Q: What does M06-HF give for YZnSbO [#129]?
A: The calculated Eg^dir is 6.158 eV.